Simulation summary

crystal; system; theory; remark; interatomic distance between bonded O and Si atoms [Å]; surface–adsorbate O–Hf bond length [Å]
α-cristobalite SiO2(101) with 4.9 single silanols per nm²; "surface O atom (bonded to Si, and to Hf of the adsorbate; 0.3 Å below the adsorbate-free surface's top heavy atom) beside the adsorbed product of the step Hf-O-H* + LaCp3 → Hf-O-La(C5H5)2* + CpH (earlier: HfCl4 binds at O-H and loses Cl as HCl, then H2O replaces the grafted group's Cl with OH, releasing HCl (three times)), coverage 0.61 per nm²"; r2SCAN+rVV10; the product may have lower forms; 1.61; 1.94